Computed values

Crystal	Space group	Case	Functional	Remark	Result
amorphous 1:2:1 indium-gallium-zinc oxide	-	O atom (bonded to 1 In, 2 Ga and 1 Zn; 3.22 Å from the defect) at interstitial H (charge -1; as H on metal; nearest metals Ga at 1.6 Å, Ga at 2.7 Å, Ga at 2.9 Å, Zn at 3.2 Å and Zn at 3.4 Å)	LAK on r²SCAN geometries	such values missed their lab check; a learned potential made the glass; usually not the lowest form at this charge	NQCC C_Q for ¹⁷O 1.79 MHz
SiO2(101) (α-cristobalite, 4.9 single silanols/nm²)	-	band of the antisymmetric deformation of CH3 bonded to N (mixed with the umbrella of CH3 bonded to N; 12 modes per cell) at the reacting site after the step La-O-H* + Hf(NMe2)4 → La-O-Hf(NMe2)3* + HNMe2 (earlier: LaCp3 binds at O-H and loses Cp as CpH, then H2O replaces the grafted group's Cp with OH, releasing CpH (twice)), 1.6 nm² cell	rev-vdW-DF2	such values missed their lab check in r2SCAN+rVV10; other bonds also changed, which the equation doesn't show; the product may have lower forms	intensity-weighted harmonic frequency ΣI_iω_i/ΣI_i 1437 1/cm
a single W adatom on Ta(110) with Cu in a quarter of its top layer	-	-	RPBE	the same calculation in r2SCAN+rVV10 missed its lab check on metal adatoms; the added element's arrangement is assumed	atomic adsorption energy with respect to the isolated atom (negative means binding) -5.746 eV
Sb2Te3	No. 166	tetradymite structure, in tension along [10-10], other stresses relaxed	optB88-vdW	not checked against measurements; in r2SCAN+rVV10 an instability sets in before the peak	nominal tensile strain at the stress maximum 25 %
BiSbTe3	No. 10	silicon interstitial defect, an ordered alloy	r²SCAN+rVV10 with HSE06 band edges	a lower state may be missing; a further charge may be stable; this method missed its lab check	maximum stable charge state 4 e; lowest charge state that is stable 0.00 e
Al-terminated Al3Ti(110) with S at the transition state for inward diffusion	-	1.4 S atoms/nm², between its most stable site on the surface and that 2.15 to 5 Å deep	rev-vdW-DF2	the saddle leads to a state with a displaced host atom	maximum atomic displacement d_max in the host 0.83 Å; energy penalty for host lattice deformation 2.78 eV
amorphous 1:4:1 indium-gallium-zinc oxide	-	O atom (bonded to 2 Ga; to 1 In and 2 Ga without the defect; 3.87 Å from the defect) at interstitial H (charge -1; as a hydroxyl; nearest metals Ga at 2.3 Å, Zn at 2.6 Å, Ga at 2.6 Å, In at 2.8 Å and Zn at 2.9 Å)	LAK on r²SCAN geometries	such values missed their lab check; a learned potential made the glass; metals trap two of the electrons, and in HSE06 such forms are almost never as stable as charge +1; includes a lasting rearrangement of the glass	NQCC C_Q for ¹⁷O 5.02 MHz
monoclinic HfO2(-111) after fluorination to a coverage of 18.3 F/nm²	-	one impact of a neutral 5 eV Cl atom, incident along the normal, aimed at a point 0.1 Å from the highest Hf atom, on a line that passes 0.54 Å from F 1.8 Å above the top and 0.10 Å from Hf at the top, slab at 0 K, at the moment of the greatest force on the projectile	r²SCAN+rVV10 on r²SCAN geometries	not checked against measurements; one trajectory, not a mean	potential energy referenced to the undisturbed surface and a distant projectile 2.00 eV